Q: What does ωB97X-D3(BJ) give for the gas-phase reaction In(CH$_3$)Cl$_2$ + HCl → InCl$_3$ + CH$_4$?
A: The bond length r(In–C) (reactant 1, reacting bond) is 2.11 Å, the Mayer bond order of the first reactant's reacting indium–carbon bond is 1.08, the Hirshfeld partial charge on the In atom of the first reactant is 0.64 e, the H–Cl interatomic distance for the bond undergoing reaction in the second reactant is 1.28 Å and the second-reactant Mayer bond order for the H–Cl bond that undergoes reaction is 0.99.

Q: What does ωB97X-D3(BJ) give for an intermediate in the gas-phase ligand-exchange reaction Ga(C$_2$H$_5$)$_3$ + In(CH$_3$)$_3$ → Ga(C$_2$H$_5$)$_2$(CH$_3$) + In(C$_2$H$_5$)(CH$_3$)$_2$ (singlet, with both the old and the new bonds, off the path)?
A: The r(In–C) for the bond made in the reaction is 2.49 Å and the MBO(In–C) for the bond formed during the reaction is 0.38.